First-principles data

r2SCAN+rVV10 gives LaLuN2 (space group R-3m) a ρ of 9.06 g/cm3, a formation energy with respect to competing phases of 89 meV/atom and an E_coh per atom of 6.38 eV atom⁻¹.
r2SCAN+rVV10 gives SrSbS2F (space group P21/m) a volume of 21.8 A^3/atom.
PBEsol, harmonic predicts that BeLiSb (space group P63mc) (element: Sb) has a softest optical mode frequency at q = 0 in GGA-PBEsol (negative if unstable) of 94 cm^-1, a PBEsol maximum zone-center phonon frequency without the nonanalytic term of 461 cm^-1, a lowest phonon frequency at cell-doubling q-points (PBEsol, negative if imaginary) of 67 cm^-1, a PBEsol frequency of the most unstable phonon mode (negative, or 0 if no mode is unstable) of 0 cm^-1, a maximum lattice vibrational frequency at the PBEsol level of 502 cm^-1 and a mean vibrational frequency calculated with the PBEsol functional of 270 cm^-1.
r2SCAN meta-GGA predicts that Li2PtSi (space group F-43m) has a solar absorptance of a flat surface of 19 %, a localized surface plasmon resonance quality factor −ε1/ε2 at 633 nm of 4.16, a reflectance at 633 nm of 89 %, a visible light transmittance of a film 10 nm thick of 63 %, a difference in reflectivity between polarization directions at a wavelength of 633 nm of 0 points and a mean interband contribution to Im ε between 800 and 2500 nm of 17.5.
r2SCAN meta-GGA gives C38P7Sr14 (space group P-3) (wavelength: 633, thickness: 10) a CIELAB a* of -5, a colour coordinate b* of 0.00, a chroma of 5, a solar absorptance of a flat surface of 60 %, a visible light transmittance of a film 10 nm thick of 73 % and a hyperbolic bandwidth of 1.33 eV.
r2SCAN+rVV10 predicts that AsTeI (space group P3m1) has a volume of 31.9 A^3/atom.
a calculation of effective masses (r2SCAN on HSE06+D3's structure, without spin-orbit coupling) gives BrIPd (space group P21/c) an average hole effective mass of 2.04 mₑ, a m*_DOS,e of 3.31 mₑ, an effective electron mass mn* in the direction of lowest mass of 0.58 mₑ, an electron effective mass in the heaviest direction of 3.22 mₑ, a splitting between the lowest and next conduction bands at the conduction band minimum of 0.11 eV and a valence-band DOS effective mass of 4.92 mₑ.
r2SCAN meta-GGA predicts that H4PdSr2 (space group I4/mmm) has a magnetization M of 0.00 Bohr magnetons per atom.
DFT (PBEsol) predicts that Tc2Ga3Ge3 (space group P21/c) has a volume of 17.8 A^3/atom.
r2SCAN meta-GGA gives ordered BaHf0.5Ti0.5O3 (space group P4mm) a high-frequency dielectric constant of 4.77, a lowest optical phonon frequency at Γ of 93 cm^-1, a maximum zone-center phonon frequency with LO-TO splitting of 761 cm^-1 and a mean polar phonon frequency of 168 cm^-1.
r2SCAN meta-GGA predicts that YFeSi2 (space group P21/m) has a maximum magnetic moment on an individual atom of 0.53 μB, a saturation magnetization of 0.00 T, an absolute spin polarisation at the Fermi level of 0.0 % and an energy gain of the FM state over the most stable alternative spin configuration of -401 meV per magnetic atom.
r2SCAN+rVV10 predicts that GeLu2S4 (space group C2/m) has an effective hole mass mh* along the direction of largest mass of 1.88 mₑ, an energy separation to the next band at the valence band maximum of 0.99 eV, a minimum energy separation to the next conduction band for states near the CBM of 0.45 eV and a smallest direct gap between the top two valence bands near the band edge of 0.83 eV.
r2SCAN meta-GGA predicts that NaMgPO4 (space group I-4) has a static dielectric constant ε0 of 4.9.
r2SCAN+rVV10 gives potassium tin trichloride (KSnCl3) (space group P21/m) a heat of formation of -1.66 eV atom⁻¹.
r2SCAN meta-GGA predicts that O2Sb2Se3Sr2 (space group C2/m) has an effective hole mass mh* along the direction of largest mass of 1.59 mₑ, an energy separation to the next band at the valence band maximum of 1.88 eV, a minimum energy separation to the next conduction band for states near the CBM of 0.62 eV, a minimum VB1–VB2 splitting over states near the VBM of 1.71 eV, an absolute CBM offset between spin channels of 0.00 eV and an energy separation between the VBM and the opposite-spin valence band edge of 0.00 eV.
HSE06 hybrid DFT predicts that BaGa2H2 (space group P-3m1) has a calculated band gap of 0.00 eV.
r2SCAN, of the electrons alone, at long wavelengths predicts that NaSCN (space group Pmn21) has a refractive index n of 1.658 and a n_max − n_min of 0.263.
r2SCAN, for the best-conducting or the mean polarisation gives CCr2Si2Y (space group P4/mmm) a lowest plasmon energy (best-conducting or mean polarization) of 18.54 eV.
DFT (PBE) predicts that Li3NiCu2Al3 (space group P-62m) has a calculated band gap of 0.00 eV.
r2SCAN+rVV10 gives SbSe2Tl (space group P63mc) a heat of formation of -0.38 eV atom⁻¹.
DFT (PBEsol) predicts that C2TiW (space group R-3m) has an ωln of 20.8 meV, a London penetration depth λL in the clean limit of 47 nm, a clean-limit coherence length of 58 nm, a Fermi-surface variation of the superconducting energy gap Δ of 52 % and a twice the first moment of the Eliashberg function α²F(ω) of 1101 meV².
rev-vdW-DF2 gives BeICl (space group Immm) a ρ of 3.20 g/cm3.
r2SCAN+rVV10 gives CN2O4SiY2 (space group P-1) a minimum optical vibrational frequency of 92 cm^-1, a maximum zone-center phonon frequency with LO-TO splitting of 2162 cm^-1, a total bandwidth of hyperbolic dispersion of 567 cm^-1 and an ω_min of the polar optical modes of 109 cm^-1.
HSE06 hybrid DFT predicts that CuZn2ScS4 (space group R3m) has a calculated minimum direct energy gap of 2.30 eV.